MS1 predicts that Ag<sub>2</sub>BeSiS<sub>4</sub> (space group #5) (C2 order) (remark: doubtful: it includes the strain energy of another functional's geometry) has an energy relative to the I$\bar{4}$ ordering of 94.76 meV atom⁻¹.